Crystal, Space group, System, Method, Remark, Conduction-band effective mass [m0]
Pb2HfZrO6, P4mm, 1 + 1 superlattice, GGA-PBE, -, 0.32
AlGaAg2S4, "I-4, no. 82", -, GGA-PBEsol, -, 0.18
MgSiO3, "C2/m, no. 12", -, GGA-PBE, -, 0.38
ordered SnS0.5Se1.5, "P3m1, no. 156", -, GLLB-SC, -, 0.31
ordered Zn0.5Cd0.5Te, "P-4m2, no. 115", -, BLYP, -, 0.07
AlIn3As2P2, "Amm2, no. 38", superlattice period 1 + 1, GGA-PBE, -, 0.04
Zn2Cd4Se3S3, "Pc, no. 7", superlattice period 2 + 2, GGA-PBEsol, -, 0.09
AlGa2InAs4, "Pm, no. 6", -, GGA-PBE, doubtful: the gap is so narrow that the bands may be inverted, 0.03